Calculated properties

- In2Au3P5 (space group #160): HISS mean density of states in a window of roughly ±0.2 eV centred on EF 0.418 states/eV per atom
- SrPbMgO2ICl (space group #8): MACE-MPA-0 (machine-learned potential) bulk modulus K 27 GPa
- Cu5Si (space group #189): DFT (PBEsol) formation energy from the elements -0.09 eV atom⁻¹
- Fe4Al3Si (space group #123): DFT (PBEsol) magnetic moment 0.20 Bohr magnetons per atom
- B6P2AsSb3 (space group #156): PET-MAD-S 1.6 (machine-learned potential) lowest optical phonon frequency at Γ (imaginary shown as negative) 64.79 cm^-1
- SrGdAu2Ga2 (space group #164): v2-sregTM mean density of states in a window of roughly ±0.2 eV centred on EF 0.567 states/eV per atom, electron spin polarization in an energy window around EF -14.88 %, maximum spin magnetic moment on a single atom 6.850 Bohr magnetons
- MgPbSSe (space group C2/m): HISS volume 23.2 Å^3/atom
- ordered Al0.25In0.75P0.25As0.25Sb0.5 (space group #8): DFT (PBEsol) mean density of states in a window of roughly ±0.4 eV centred on EF 0.075 states/eV per atom, G_VRH 24.49 GPa, Young's modulus (Voigt–Reuss–Hill average) 63.52 GPa, max. Γ phonon freq. (computed cell) 322.7 cm^-1, alloy formation enthalpy from the Cm parent compounds In4PAsSb2 and Al4PAsSb2 22.27 meV atom⁻¹, Poisson's ratio (Voigt–Reuss–Hill average) 0.297
- Ag2InBS4 (space group #82), biaxially strained by +1% in the (001) plane: HSE06 hybrid DFT computed direct band gap 2.377 eV
- MgCu4Al (space group #216): PET-OMat-S (machine-learned potential) formation energy from the elements -0.14 eV atom⁻¹
- AlB2P2As (space group Imm2), at 5 GPa: HSE06 hybrid DFT longest B–neighbour distance in the first coordination sphere 2.058 Å, volume strain εV -3.564 %
- Hf2Ti2C3 (space group #139): DFT (PBEsol) bulk modulus K 207 GPa